With rev-vdW-DF2, we obtain for N2O adsorbed on the Ru(0001) surface precovered with 9.8 × 10^14 O atoms/cm² (1.02 nm² of surface per periodic cell) a shortest bond from adsorbate N to surface Ru of 2.06 Å, a N-N bond length within the adsorbate of 1.14 Å and a N-O bond length within the adsorbate of 1.18 Å.